DFT results

At the r²SCAN shifted to the HSE06 gap level, YSeF (yttrium fluoroselenide) (R-3m, No. 166) shows a refractive index perpendicular to the c axis at 589 nm of 2.32 and a refractive index for 589 nm light polarised parallel to the c-axis of 2.45.

At the r²SCAN shifted to the HSE06 gap level, Ag2PO3F (C2/c) shows a refractive index (589 nm, 16° from c) of 1.80, a RI at 589 nm (vibration direction 11° from a) of 1.83 and a b-axis refractive index at 589 nm of 1.83.

At the r²SCAN shifted to the HSE06 gap level, Cs2Cd(SeO3)2 (R-3m, No. 166) shows a refractive index perpendicular to the c axis at 589 nm of 1.87 and a refractive index for 589 nm light polarised parallel to the c-axis of 1.74.

According to r²SCAN+U+rVV10 shifted to the HSE06 gap, FeSi2O6 (C2/c, No. 15) has a b-axis refractive index at 589 nm of 1.94, a refractive index (589 nm, 14° from c) of 1.94 and a RI at 589 nm (vibration direction 19° from a) of 2.14.

According to r²SCAN+rVV10 shifted to the HSE06 gap, Sc2Br2Cl (C2/m, No. 12) has a b-axis refractive index at 589 nm of 1.73, a refractive index at 589 nm nearly normal to the ab plane of 1.61 and a RI at 589 nm (vibration direction 5° from a) of 1.99.

According to r²SCAN+rVV10 shifted to the HSE06 gap, Cs3Sn2I2Cl5 (I4/mmm, No. 139) has a refractive index perpendicular to the c axis at 589 nm of 2.29 and a refractive index for 589 nm light polarised parallel to the c-axis of 2.35.

At the r²SCAN shifted to the HSE06 gap level, SmGdO2Se (P3m1, No. 156) shows a refractive index perpendicular to the c axis at 589 nm of 2.32 and a refractive index for 589 nm light polarised parallel to the c-axis of 2.36.

According to r²SCAN+rVV10 shifted to the HSE06 gap, RbK2InBr4 (P2/m, No. 10) has a b-axis refractive index at 589 nm of 1.84, a principal refractive index at 589 nm (axis close to the bc-plane normal) of 1.84 and a refractive index (589 nm, 4° from c) of 1.85.

According to r²SCAN+U shifted to the HSE06 gap, CeAl2CmO6 (Imm2) has a refractive index at 589 nm for light polarized along a of 2.02, a b-axis refractive index at 589 nm of 2.01 and a refractive index for 589 nm light polarised parallel to the c-axis of 2.04.

According to r²SCAN shifted to the HSE06 gap, Sr3PuRe2N8 (P-3m1, No. 164) has a refractive index perpendicular to the c axis at 589 nm of 2.90 and a refractive index for 589 nm light polarised parallel to the c-axis of 2.97.

At the r²SCAN+U shifted to the HSE06 gap level, Sr2GdMoO6 (P2_1/c, No. 14) shows a RI at 589 nm (vibration direction 24° from a) of 2.21, a b-axis refractive index at 589 nm of 2.23 and a refractive index (589 nm, 59° from c) of 2.31.

At the r²SCAN+rVV10 shifted to the HSE06 gap level, C8H8F4I2N2 (P2_1/c, No. 14) shows a b-axis refractive index at 589 nm of 1.60, a RI at 589 nm (vibration direction 55° from a) of 1.61 and a refractive index (589 nm, 27° from c) of 1.95.

At the r²SCAN+U+rVV10 shifted to the HSE06 gap level, Ni(N2H5)2(SO4)2 (P-1) shows a refractive index (589 nm, 28° from c) of 1.64, a RI at 589 nm (vibration direction 44° from b) of 1.65 and a RI at 589 nm (vibration direction 46° from b) of 1.65.

At the r²SCAN shifted to the HSE06 gap level, CaAuO2 (C2/m) shows a refractive index (589 nm, 32° from c) of 2.30, a RI at 589 nm (vibration direction 32° from a) of 3.01 and a b-axis refractive index at 589 nm of 3.41.

According to r²SCAN+rVV10 shifted to the HSE06 gap, ThH2I2 (R-3m, No. 166) has a refractive index perpendicular to the c axis at 589 nm of 2.58 and a refractive index for 589 nm light polarised parallel to the c-axis of 2.57.

According to r²SCAN+rVV10 shifted to the HSE06 gap, Na2LiTlCl4 (Cmcm) has a refractive index at 589 nm for light polarized along a of 1.79, a b-axis refractive index at 589 nm of 1.80 and a refractive index for 589 nm light polarised parallel to the c-axis of 1.78.

According to r²SCAN shifted to the HSE06 gap, MgTi2O5 (Cmcm) has a refractive index at 589 nm for light polarized along a of 1.88, a b-axis refractive index at 589 nm of 2.03 and a refractive index for 589 nm light polarised parallel to the c-axis of 1.86. In experiments on it, the refractive index is 2.19 (at 589 nm, middle principal value) and the refractive index is 2.11 (at 589 nm, least principal value).

At the r²SCAN shifted to the HSE06 gap level, alpha-lead difluoride shows a refractive index at 589 nm for light polarized along a of 1.90, a b-axis refractive index at 589 nm of 1.90 and a refractive index for 589 nm light polarised parallel to the c-axis of 1.89. In experiments on it, the refractive index is 1.847 (at 589 nm, cation coordination 9, mean if anisotropic) and the refractive index is 1.83 (orthorhombic, powder, average index).

According to r²SCAN+rVV10 shifted to the HSE06 gap, C32H28N6NiO4 (P-1, No. 2) has a RI at 589 nm (vibration direction 17° from b) of 1.64, a refractive index at 589 nm nearly normal to the ab plane of 1.87 and a RI at 589 nm (vibration direction 21° from a) of 1.89.

At the r²SCAN shifted to the HSE06 gap level, AgAsO3 (C2/m, No. 12) shows a b-axis refractive index at 589 nm of 2.04, a refractive index (589 nm, 19° from c) of 2.09 and a RI at 589 nm (vibration direction 41° from a) of 2.15.

According to r²SCAN+rVV10 shifted to the HSE06 gap, K2PdI2Br2 (Pmm2, No. 25) has a refractive index at 589 nm for light polarized along a of 1.74, a b-axis refractive index at 589 nm of 2.23 and a refractive index for 589 nm light polarised parallel to the c-axis of 2.19.

At the r²SCAN+rVV10 shifted to the HSE06 gap level, K2Hg2Te2S (C2/m) shows a b-axis refractive index at 589 nm of 2.84, a RI at 589 nm (vibration direction 21° from a) of 2.97 and a refractive index (589 nm, 56° from c) of 3.44.

According to r²SCAN+U shifted to the HSE06 gap, Sr2CoWO6 (strontium cobalt tungstate) (P-1, No. 2) has a refractive index (589 nm, 35° from c) of 2.23, a RI at 589 nm (vibration direction 23° from a) of 2.23 and a RI at 589 nm (vibration direction 60° from b) of 2.24.

According to r²SCAN shifted to the HSE06 gap + spin-orbit coupling, Ba2CaUO6 (P2_1/c, No. 14) has a b-axis refractive index at 589 nm of 1.97, a refractive index (589 nm, 46° from c) of 1.97 and a RI at 589 nm (vibration direction 10° from a) of 1.99.